Relaxed structures from a DFT study of the gas-phase protolysis Pt(MeCp)(CH3)3 + CH3C(O)OH → Pt(CH3C(O)O)(MeCp)(CH3)2 + CH4

They can include metastable forms and fragments. Learned potentials proposed many of the starting structures.

A free molecule (10 C, 16 H, 2 O and 1 Pt atoms, singlet), relaxed in ωB97X-D3(BJ):
29
pbc="F F F"
Pt 0.323 -0.037 0.578
C -0.899 1.604 0.567
H -0.304 2.508 0.379
H -1.427 1.704 1.526
H -1.615 1.463 -0.255
C 1.434 1.065 1.898
H 2.313 0.469 2.189
H 1.773 1.977 1.39
H 0.852 1.326 2.793
C 1.724 1.742 -3.034
H 2.776 1.425 -2.985
H 1.335 1.616 -4.052
H 1.689 2.807 -2.757
C 0.887 0.946 -2.05
O 1.407 0.931 -0.847
O -0.159 0.398 -2.374
C -2.773 -1.194 0.016
H -2.793 -0.838 -1.024
H -3.447 -2.062 0.102
H -3.162 -0.397 0.665
C -1.379 -1.576 0.408
C -0.795 -1.458 1.736
H -1.335 -1.193 2.644
C 0.545 -2.01 1.676
H 1.234 -2.09 2.516
C 0.829 -2.306 0.333
H 1.776 -2.676 -0.059
C -0.362 -2.028 -0.448
H -0.446 -2.116 -1.53
